Calculated properties

formula & symmetry & case & method & result \\
\hline
AgNO$_{2}$ & Imm2, orthorhombic & two-dimensional crystal, 2 layers thick & r2SCAN+D4 & EA 5.3 eV \\
Au$_{3}$AgMg$_{4}$ & Im$\bar{3}$m, cubic & - & EAM (force field) & maximum phonon frequency at Γ (simulation cell) 279.7 1/cm; formation energy referenced to the Pm$\bar{3}$m phases of MgAu and MgAg 2.940 meV atom⁻¹ \\
TiSi & Cmmm & (010) surface, 6.2 Å film & PBE+rVV10L & electronic density of states near the Fermi level (within about 0.2 eV) 0.737 states/eV per atom \\
PbSn$_{2}$Sr & P4/mmm, tetragonal & - & GGA-PBE & calculated bandgap 0.0 eV \\